- BiIn3Se(001) surface in No. 11, 9.6-Å-thick slab: GGA-PBEsol workfunction 4.05 eV
- Nb2VMo in Fm-3m, (110) surface, 11.2 Å film: BLYP workfunction 3.69 eV
- Co4HfGe6(001) surface in No. 121, 4.3-Å-thick slab: HSE workfunction 5.02 eV
- SnNbSe4 in No. 12, two-dimensional (2D) nanosheet, 2-layer: LDA+SOC (remark: doubtful) workfunction 5.67 eV
- Pt4Pd3 in Immm, (100) surface, 5.5 Å film: LDA workfunction 5.45 eV
- Pt6Cr2B(111) surface in No. 225, 18.4-Å-thick slab: MS-PBEl workfunction 5.48 eV
- Al2CuNi(11-20) surface in No. 160, 4.1-Å-thick slab: r²SCAN workfunction 4.33 eV
- InFe2Hf3(110) surface in No. 123, 12.9-Å-thick slab: r2SCAN+rVV10 workfunction 4.41 eV
- Sc5GeS4(100) surface in No. 87, 8.2-Å-thick slab: WC workfunction 3.19 eV
- Hg3Eu, slab model of the (0001) surface, approximately 8 Å thick, with La on the outermost Eu sites: HSE workfunction 3.73 eV
- CuPd6As(100) surface in No. 139, 6.1-Å-thick slab: r²SCAN workfunction 4.95 eV
- NiCoMo2Si2(11-20) surface in No. 160, 5.8-Å-thick slab: GGA-PBEsol workfunction 4.71 eV
- Al2Ag3Au8(010) surface in No. 65, 7.5-Å-thick slab: r²SCAN (remark: doubtful: the k-mesh, or the interpolation on it, may be too coarse) workfunction 4.28 eV
- NiAgAl3 in R3m, (11-20) surface, 5.7 Å film: HSE workfunction 4.29 eV
- AlFe2(110) surface in No. 139, 10.1-Å-thick slab: HISS workfunction 4.45 eV
- ZnPd2Fe(110) surface in No. 123, 7.8-Å-thick slab: GGA-PBEsol workfunction 4.72 eV
- Mo2WGe4Si2(110) surface in No. 42, 8.0-Å-thick slab: LDA workfunction 4.94 eV
- Ni3Y2(110) surface in No. 64, 8.8-Å-thick slab: vdW-DF-cx workfunction 3.46 eV
- Al2Cu4Sr3(110) surface in No. 12, 16.0-Å-thick slab: GGA-PBEsol workfunction 2.95 eV
- SnNiPdZr(110) surface in No. 216, 4.5-Å-thick slab: GGA-PBEsol workfunction 4.20 eV
- TiTaMoAl in P4mm, (110) surface, 9.2 Å film: r²SCAN workfunction 4.86 eV
- Y2InSn2 in P4/mbm, (100) surface, 3.9 Å film: LDA workfunction 4.67 eV
- ZnRu2Y3(110) surface in No. 123, 7.2-Å-thick slab: HSEsol workfunction 3.75 eV
- SnZrMg, slab model of the (001) surface, ≈8-Å-thick layer with the outermost Sn substituted by Pb, indices in the ordered crystal's lattice basis: GGA-PBEsol workfunction 4.17 eV